| formula | system | method | average distance between the defect N atom and 3 neighboring In atoms [Å] |
|---|---|---|---|
| c-indium oxide | nitrogen-for-oxygen substitution, q = 0, point group C1 | RPBE at r²SCAN's lattice | 2.166 |